Within HISS, a Si dangling bond (backed by two N and one O) with added Br near the interface of Si4O5N2 on Si(001) (4.1 Å into the amorphous Si4O5N2 from interface 1) (remark: one site in one model; the site was built around H, so may be tight; a lower structure may be missing; not checked against measurements) is found to have an energy of passivation with Br₂ molecules as the source or sink of atoms (EF midway between the Si VBM and CBM, negative if exothermic) of -0.33 eV and a defect passivation energy with HBr as the reactant and 1/2 H₂ as the byproduct (Fermi energy at the center of the silicon bandgap, negative if exothermic) of 0.24 eV.